DFT results

According to LDA, a thin (001)-oriented layer of Ag (~8 Å thick, outermost Ag replaced by Co) has a work function φ of 4.33 eV. According to GGA-PBEsol, Bi incorporated on the Mo sublattice (site 3 of 4) in Mo4S7Se in Pm (substituted fraction x = 1/8) (remark: doubtful) has a total magnetization of the cell of 0.189 μ_B and a max. atomic spin moment ms of 0.057 μ_B.